Calculated properties

- KB2H7 (C2): DFT-r2SCAN calculated least direct gap 6.47 eV